Formula, Space group, Method, Remark, Relative energy E_rel (reference: Fd-3m structure) [meV/atom]
TiS2, Pa-3, DFT (LDA), doubtful: it includes the strain energy of another functional's geometry, 271.2
2H-tin(IV) sulfide, No. 164, PBE+D3, -, -3.45
gold dioxide, No. 136, MACE-MPA-0 (machine-learned potential), -, -112.4
MgAg2, No. 63, PET-OMat-S (machine-learned potential), -, -108.8
MgGa2O4, R3m, GFN1-xTB (tight binding), -, -55.12
beta-silicon nitride, -, DFT-PBE, doubtful: it includes the strain energy of another functional's geometry, -143.5
CdNi2O4, No. 88, BLYP, doubtful: it includes the strain energy of another functional's geometry, -7.96
germania, No. 92, WC, -, -242.1